DFT results

Within spin-polarized r2SCAN+rVV10 on geometries relaxed without spin, a ferroelectric Pca2_1 ZrO2(001) film sandwiched between Ti-terminated TiN(111) electrodes under short-circuit conditions (8 cation planes thick, rock-salt TiN strained to fit the film, abrupt single-domain model, polarization counted from cubic fluorite, with 1 O removed for each outermost cation at its top interface, at the bottom electrode) (remark: the same calculation in r2SCAN+rVV10 missed its lab check; a band edge is near the Fermi level in r2SCAN+rVV10, so carriers may spill into the film; electrons in the film probably pin an interface's barrier; includes any change in the interface's bonding) is found to have a switching-induced shift of the electron injection barrier (P away from minus toward the electrode) of 0.54 eV.